Calculations on cubic Li2IrGa (space group #216) with LAK yield a density of electronic states g(E) within roughly 0.2 eV on either side of the Fermi level of 0.275 states/eV per atom and a mean magnitude of the group velocity on the Fermi surface of 8.744 10⁵ m/s.